First-principles data

PBEsol ΔSCF on r²SCAN+rVV10 geometries run on hydroxylated α-cristobalite SiO2(101) (single silanols, 4.9 OH/nm²), C atom (in C2H5Cl3Ta; bonded to 2 H, C and Ta) of the adsorbed product of the step O-TaCl4* + BEt3 → O-TaEtCl3* + BEt2Cl (earlier: TaCl5 binds at O-H and loses Cl as HCl), coverage 0.61 per nm² (remark: not checked against measurements; the product may have lower forms) finished: core-level C 1s binding-energy shift (relative to C bonded to 3 H and C in gaseous BEt3) = -0.61 eV